Ag3GeS4 (Pmn21), neutral S vacancy (site 2 of 3), 32-atom cell, from the pure elements by r2SCAN+D3(BJ)-ATM (remark: doubtful: it includes the strain energy of another functional's geometry) → ΔE_f 1.06 eV
IrPS3Se (C2/m), 2D sheet, 1 layer by MACE-MPA-0+D3(BJ) (machine-learned potential) → energy of cleavage 0.35 J m-2